First-principles data

According to r2SCAN meta-GGA, HfNbC2 (space group R-3m) has a ΔHf of -0.89 eV/atom.

According to r2SCAN meta-GGA, the (10-11) surface plane of Ti6Ru7Be (space group R-3) has a surface energy of 2.88 J/m^2.